Calculated properties

compound & space group & case & functional & volume per atom [Å^3/atom] \\
\hline
trigonal Zr2WNbS8 & P3m1, #156 & under 1 GPa & rVV10 & 20.6 \\
rhombohedral B5P2BiSb2 & R3m, #160 & - & PBEsol & 15.8 \\